Simulation summary

Task: estimate the WC result for the (112̄0) facet of YAlO₃ (space group #167) (slab thickness = 8.0 Å).
Answer: electron affinity 2.44 eV

Q: What does HSE06@PBE give for a freestanding sheet of ordered GaTe₀.₅S₀.₅ (space group #160) (thickness of 2 layers) (remark: doubtful)?
A: The electron affinity is 4.79 eV.